| Formula | Symmetry | Case | Theory | Result |
|---|---|---|---|---|
| VNi2Ir | P4/mmm | - | DFT-r2SCAN | crystallographic density Dx 12.53 g/cm³; E_hull (compound itself excluded from the hull) 3 meV atom⁻¹; atomisation energy per atom 5.61 eV atom⁻¹; density of states at the Fermi level 0.63 per eV per atom |
| BeGeSb2 | I-42d | - | DFT-r2SCAN | crystallographic density Dx 5.32 g/cm³; E_hull (compound itself excluded from the hull) 9 meV atom⁻¹; atomisation energy per atom 3.19 eV atom⁻¹ |
| rock-salt ThAs | - | - | DFT (LDA) | net magnetization 0.00 μB per atom |
| Cu3AsSe3S | Cm | (221) slab | DFT-r2SCAN | E_surf 0.29 J m-2 |